* GeSi2C2Sn (space group I-4m2), neutral C vacancy, 30-atom cell: DFT-PBEsol N(E) within ~0.4 eV of EF 0.223 states/eV per atom
* AlB2-type YB2 (space group P6/mmm): TPSS N(E) within ~0.4 eV of EF 0.329 states/eV per atom
* intermetallic Au3CuSn4 (space group P2/m), point defect Ga(Au) (site 1 of 3), Ga doping level: 8.33%: DFT-PBEsol (remark: doubtful: the k-mesh, or the interpolation on it, may be too coarse) N(E) within ~0.4 eV of EF 0.360 states/eV per atom
* LaNi4Al (space group P-6m2): DFT-PBEsol N(E) within ~0.4 eV of EF 0.665 states/eV per atom
* palladium platinum mercury telluride Pd3PtHg2Te6 (space group C2/m): PW91 N(E) within ~0.4 eV of EF 0.311 states/eV per atom, mixing enthalpy with respect to P-3m1 Pt2HgTe3 and P-3m1 Pd2HgTe3 -0.193 meV/atom
* TiHf4C2N3 (space group Cm), point defect Bi(Hf) (site 2 of 4), sublattice concentration 1/12: DFT-PBE N(E) within ~0.4 eV of EF 0.272 states/eV per atom
* Ta6CN2 (space group P312): DFT-PBEsol N(E) within ~0.4 eV of EF 0.308 states/eV per atom
* ThCr2Si2-type LaCo2P2 (space group I4/mmm): DFT-PBEsol N(E) within ~0.4 eV of EF 0.782 states/eV per atom
* palladium selenide PdSe (space group P42/mmc): DFT-r2SCAN (remark: doubtful) N(E) within ~0.4 eV of EF 0.202 states/eV per atom
* lithium titanium oxide Li3Ti8O16 (space group P-4m2), neutral point defect Vac(O) (site 4 of 4), cell size N_atoms = 27: DFT-PBE N(E) within ~0.4 eV of EF 0.362 states/eV per atom
* SrZrNi4P4 (space group C2/m), neutral P vacancy (site 1 of 2), 30-atom cell: DFT-r2SCAN N(E) within ~0.4 eV of EF 0.415 states/eV per atom
* Zr4CN3 (space group Pm-3m), neutral point defect Vac(Zr) (next to 2 C and 4 N), cell size N_atoms = 32: DFT-PBEsol N(E) within ~0.4 eV of EF 0.256 states/eV per atom